DFT results

With DFT (r2SCAN), we obtain for an O atom (bonded to 1 Ga and 2 Zn at 1.82 to 1.93 Å) in amorphous InGaZnO4 (cooled at 270 K/ps) (defect-free, quenched sample 1) (remark: such values missed their lab check; a learned potential made the glass) a ¹⁷O QCC (C_Q) of 4.03 MHz and an EFG asymmetry parameter η of 0.79.